Calculated properties

With PBEsol, we obtain for TaNbPt4Al10 (Cmmm) an atomic volume of 15.1 Å³ per atom.

Calculations on the Pt-Zn-Sn compound Pt9Zn2Sn (P4/mmm) with TM yield an electronic DOS in a window of about ±0.4 eV centered on the Fermi energy of 0.697 states/eV per atom.

Calculations on Ag2S3 (silver sulfide) (Fdd2) with r2SCAN+D3(BJ)-ATM yield an atomic volume of 22.6 Å³ per atom.

With r²SCAN, we obtain for a neutral As vacancy (site 3 of 3) in As6Ga7Sb (I-4m2) (28-atom cell, from the pure elements) an energy of formation of 3.28 eV.